Formula; System; Theory; Remark; out-of-plane IR intensity per cell [km/mol]
α-cristobalite SiO2(101) with 4.9 single silanols per nm²; "band of the Hf-O stretch of OH bonded to Hf (mixed with the bend of OH bonded to Hf; the 3rd highest in wavenumber of 3 such; 2 modes per cell) at the reacting site before the step Hf-O-H* + TiCl4 → Hf-O-TiCl3* + HCl (earlier: HfCl4 binds at O-H and loses Cl as HCl, then H2O replaces the grafted group's Cl with OH, releasing HCl (three times)), 1.6 nm² cell"; PBEsol; not checked against measurements; 2.2
a-InGaZnO4 surface at a coverage of 6.9 OH/nm²; "band of the rock of CH3 bonded to N (the 3rd highest in wavenumber of 4 such; one mode per cell) at the reacting site before the step O-H* + O-SiMe2(NMe2)* → (O)2SiMe2* + HNMe2 (earlier: SiMe2(NMe2)2 binds at O-H and loses NMe2 as HNMe2), in-plane cell area of 1.2 nm²"; PBEsol; "not checked against measurements; one small patch, and a learned potential made the glass"; 3.9
hydroxylated monoclinic HfO2(001), with 7.6 bridging OH per nm²; "band of the O-H stretch of hydrogen-bonded OH bonded to two Hf (the 3rd highest in wavenumber of 3 such; one mode per cell) at the reacting site before the step O-H* + (O)2HfCl2* → (O)3HfCl* + HCl (earlier: HfCl4 binds at O-H and loses Cl as HCl, then the grafted group loses Cl as HCl to another O-H; one surface proton had also moved), 1.1 nm² cell"; r2SCAN+rVV10; not checked against measurements; 1.3
β-Si3N4(0001) with 6.0 NH2 and 6.0 NH per nm²; band of the antisymmetric Si-N stretch of NH bonded to two Si (2 modes per cell) at the reacting site before the step N-H* + MoF6 → N-MoF5* + HF, 1.5 nm² cell; PBEsol; "not checked against measurements; other bonds also changed, which the equation doesn't show; less sure, as it couples to atoms that were held"; 6.0